Calculated properties

Compound  Symmetry  System  Functional  Result
LiCu3  Pm-3m  (211) surface  DFT-r2SCAN  surface energy per unit area 1.39 J/m2
La2GeSe  I41/amd  -  DFT-r2SCAN  magnetic moment per atom 0.00 μB per atom
CaZnAl2GeTe3  P21  -  DFT-HSE06  theoretical band gap 1.53 eV
zinc-blende CdTe  F-43m  -  r2SCANh  magnetic moment per atom 0.00 μB per atom